DFT results

Compound, Functional, Remark, Reaction energy (each species adsorbed separately) [eV]
cyclo[CH2CH2CH2CH2CH2CH2]_ads → cyclo[CH2CH2CH2CH2CH2CH]_ads + H_ads at the ruthenium (10-11) surface, r2SCAN+rVV10//rev-vdW-DF2, not checked against measurements, -0.53
the reaction cyclo[CH(O)CHCHCHCH]* → CHCHCHCHCHO* on Mo(110), RPBE//rev-vdW-DF2, not checked against measurements, -0.37